Simulation summary

| compound | space group | measured | theory | result |
|---|---|---|---|---|
| TiOBr | Pmmn, no. 59 | density 4.24 g/cm³ (orthorhombic, X-ray diffraction) | DFT-r2SCAN | mass per unit volume 4.10 g cm⁻³; signed distance to the hull of all other phases (positive above) 3 meV/atom; atomisation energy per atom 5.35 eV per atom |
| MgRu2P2 | I4/mmm, no. 139 | - | DFT-r2SCAN | signed distance to the hull of all other phases (positive above) -54 meV/atom; electronic DOS g(EF) 0.38 per eV per atom |